Simulation summary

Formula; Space group; Case; Method; Remark; Result
InP; -; silver at the indium position (AgIn); r2SCAN+rVV10; -; "distance from the Ag atom to its nearest neighbour, P (charge -1) 2.46 Å; displacement of the Ag atom from the lattice site (charge -1) 0.03 Å; distance from the Ag atom to its nearest neighbour, P (charge -2) 2.44 Å; displacement of the Ag atom from the lattice site (charge -2) 0.01 Å"
Cu; Fm-3m, #225; solute element In at the (100)-oriented free surface, unreconstructed vicinal (9 -1 1) surface, steps along [011], terrace width 11.4 Å, one In per 7.6 Å of step length, In adatom at a terrace site; PBEsol; -; "height above the unrelaxed terrace 1.97 Å; shortest In-Cu distance 2.68 Å"
gas-phase dissociative ionization e⁻ + TeMeBr → TeMe⁺ + Br + 2 e⁻; -; -; ωB97M-V//ωB97X-D3(BJ); not checked against measurements; thermochemical threshold energy at 0 K 10.42 eV
methylated a-SiO2 slab modeling SiOCH, bearing 2.8 Si-CH3 groups and 1.4 OH groups per nm²; -; "reaction C-H* + RuO4 → C-(RuO4·H)* at a full inhibitor layer of octylphosphonic acid (bound by OctPO3H2 + OH* → PC8H18O3* + H2O; 0.7 per nm²), 1.45 nm² supercell"; HSE06-D3(BJ)//r2SCAN+rVV10; "not checked against measurements; one patch of a glass that a learned potential made; the slab may have a lower form"; reaction energy (from the separated reactants to the adsorbed products) -1.78 eV
a-Ga-Zn-O (cation ratio Ga:Zn = 1:5); -; "O atom (bonded to 4 Zn; 3.03 Å from the defect) at an O vacancy (charge 0; the missing O was bonded to 2 Ga and 1 Zn; nearest metals Ga at 1.4 Å, Ga at 1.6 Å, Zn at 1.7 Å, Zn at 3.3 Å and Zn at 3.4 Å)"; r²SCAN; "not checked against measurements; a learned potential made the glass; with the core hole its sign may differ"; "initial-state O 1s binding-energy shift (relative to its element's mean in the defect-free film) 0.11 eV; initial-state O 1s binding-energy shift (relative to the same atom without the defect) 0.05 eV"
Ru(0001) surface with a 1/4 ML p(2×2) oxygen adlayer in hcp hollow sites; -; Ru atom (bonded to 10 C) of intact adsorbed Ru(EtCp)2, adsorbed at an areal density of 0.99/nm²; PBEsol ΔSCF on r2SCAN+rVV10 geometries; "not checked against measurements; less sure for a transition metal in a compound"; core-level Ru 3d5/2 binding-energy shift (relative to Ru bonded to 10 C in gaseous Ru(EtCp)2, after adding the adsorbate-free surface's work function) -0.12 eV
N migration (inward) at tetragonal MoSi2(112) (Si termination); -; adsorbed nitrogen at 4.8 atoms per nm² (4 per cell), only the most loosely bound atom leaving the adlayer, from its most favorable surface site to its most favorable site at most 2.15 Å below the surface; r2SCAN+rVV10 + harmonic transition-state theory on rescaled rev-vdW-DF2 geometries and vibrations; not checked against measurements; "log10 of the rate constant in s⁻¹ (200 °C) -9.9; log10 of the rate constant in s⁻¹ (300 °C) -5.9; log10 of the rate constant in s⁻¹ (400 °C) -3.0"
MnP-type RhSi(011) slab with one Sb-for-Si substitution 4.2 Å from its Si-terminated surface; -; b < a < c setting; rev-vdW-DF2; -; "height of Sb above the clean surface's top atoms -4.19 Å; displacement of Sb from the lattice site 0.26 Å; distance from Sb to the nearest Rh 2.55 Å; distance from Sb to the nearest Si 2.82 Å; Bader charge of Sb 0.62 e; largest displacement of a host atom 0.43 Å"
Lu4B3C4; P-1, #2; relaxed using the r2SCAN functional, a the shortest axis and c the longest; r2SCAN+SOC; -; product ρλ of resistivity and mean free path (constant mean free path, from the conductivity's mean over directions) 25.0 ×10⁻¹⁶ Ω m²
a-In-Ga-O (cation ratio In:Ga = 1:2); -; "In atom (with a share of the trapped electrons; neighbours O at 2.14, 2.18, 2.19, 2.22 and 2.38 Å; nearest metal Ga at 2.68 Å; 1.9 Å from the defect) at an O vacancy (charge 0; the missing O was bonded to 2 In and 2 Ga; nearest metals Ga at 1.5 Å, In at 1.9 Å, In at 2.3 Å, Ga at 2.5 Å and Ga at 3.4 Å)"; r2SCAN ΔSCF; "not checked against measurements; a learned potential made the glass"; core-level In 3d binding-energy shift (relative to its element's mean in the defect-free film) -0.64 eV
a-HfO2 with a surface OH coverage of 6.7 per nm²; -; "reaction C3H9Si* + H2O → C3H10OSi + H* at a full inhibitor layer of (diethylamino)trimethylsilane (bound by SiMe3(NEt2) + H* → SiC3H9* + C4H11N; 2.5 per nm²), 1.19 nm² supercell"; r2SCAN+rVV10; one patch of a glass that a learned potential made; "Bader charge of the reacting Si atom at the transition state 3.04 e; Bader charge of the reacting H atom at the transition state 0.63 e"
GaN; -; hydrogen interstitial paired with indium at the gallium position (H_i–In_Ga), charge +1, Cs symmetry, local vibrational mode: the 6th highest of 6, mostly of atoms other than the defect's H, in a phonon gap; r²SCAN; its lab check passed, but had no case like this; "harmonic wavenumber 439 cm-1; harmonic wavenumber (D in place of the defect's H) 427 cm-1; harmonic wavenumber (¹⁵N in place of ¹⁴N at an N 1.03 Å from the defect's H) 427 cm-1"
CpH adsorbed on Al/Ir-terminated IrAl(110); -; -; rev-vdW-DF2; this method missed its lab check on binding energies; "harmonic free energy of adsorption at 10 Pa (200 °C) -0.65 eV; harmonic free energy of adsorption at 10 Pa (300 °C) -0.36 eV; harmonic free energy of adsorption at 10 Pa (400 °C) -0.07 eV"
H loss from CH2CCH* to give CHCCH* and H* on the N-terminated (10-11) facet of epsilon-TaN; -; -; r2SCAN+rVV10//rev-vdW-DF2; not checked against measurements; reaction energy (each species adsorbed separately) 0.30 eV
surface reaction NO(ads) → N(ads) + O(ads) on Co/Si-terminated CoSi2(110); -; -; harmonic transition-state theory on rev-vdW-DF2; this method missed its lab check on barriers; "log10 of the forward rate constant in s⁻¹ (200 °C) 9.7; log10 of the forward rate constant in s⁻¹ (300 °C) 10.0; log10 of the forward rate constant in s⁻¹ (400 °C) 10.3; log10 of the backward rate constant in s⁻¹ (300 °C, per site at unit coverages) -14.3"
Ni2Al3; P-3m1, #164; carbon displaced off-center from the aluminum lattice site, Al 2d site; r²SCAN; -; "relaxation volume (180-site supercell) -2.8 Å³; distance from the defect atom to the nearest Ni atom 1.90 Å; displacement of the C defect atom from the center of its site 0.93 Å; Bader charge of the C defect atom -1.10 e"
gas-phase dissociation Ni(C2Me2)(CO)3 → Ni(C2Me2)(CO)2 + CO; -; C2Me2: 2-butyne; PBE0-D3(BJ)//ωB97X-D3(BJ); not checked against measurements; bond dissociation energy at 0 K 0.43 eV
neutral Sb atom interacting with a neutral Pt atom in vacuum; -; lowest electronic state found, unrestricted calculation; scalar-relativistic CCSD(T); unlike r2SCAN's; net number of unpaired spins (1.2 Å apart) 1
gaseous AsH2I; -; name: iodoarsine; ωB97M-V//ωB97X-D3(BJ); the ion may have a lower form; change in the cation's energy on relaxing from the neutral's geometry -0.05 eV
an isolated pair of neutral Fe and Xe atoms; -; lowest electronic state found, spin-unrestricted; scalar-relativistic r2SCAN; -; "expectation value of S² (0.7 Å apart) 0.00; expectation value of S² (0.8 Å apart) 0.00; expectation value of S² (0.9 Å apart) 0.00; expectation value of S² (1 Å apart) 0.00; expectation value of S² (1.1 Å apart) 0.00; expectation value of S² (1.2 Å apart) 2.01"
CuAu-ordered Ga0.5Al0.5As; -; erbium at the aluminum position (ErAl), ordered alloy, at the chemical-potential limit that minimizes the defect formation energy, μ_Er = -2.62 eV and μ_Al = -0.34 eV referenced to the elements; r2SCAN with HSE06 band edges; "the guest's 4f shell is frozen; not checked against measurements"; "formation energy with Fermi level at valence band top (charge 0) 2.12 eV; formation energy with Fermi level in mid gap 2.12 eV"
polar o-HfO2 with 6.25% of the cations replaced by Sr and 3.12% of the O sites left vacant as compensation; -; zero stress, single Hf30Sr2O62 SQS, single domain, axis 1 ∥ long axis, axis 3 ∥ P (fluorite reference); r2SCAN+rVV10; not checked against measurements; "elastic constant C11 367 GPa; elastic constant C22 358 GPa; elastic constant C33 364 GPa; elastic constant C23 118 GPa; elastic constant C13 113 GPa; elastic constant C12 140 GPa"
free-standing monolayer 1H-MoS2 with a 21.8°, Mo-Mo-bonded 5-7 tilt boundary and one adsorbed In atom; -; adsorption minimum, periodically repeated 120-atom sheet; r2SCAN+rVV10; the cell has a second, opposite boundary; "highest filled level relative to the vacuum (on the atom's side) -5.39 eV; lowest empty level relative to the vacuum (on the atom's side) -5.31 eV"
N at the coincidence interface of Cu(111) with bcc Ta(110); -; most stable interstitial site, one solute atom per 0.78 nm², matched at 14:10 surface cells, rotated by 10.2°, Ta strained by 3.1% and -2.7%; r²SCAN; "not checked against measurements; an idealized interface, with no sites tried inside the Ta"; segregation energy from an interstitial site in bulk Cu (negative if bound) -4.50 eV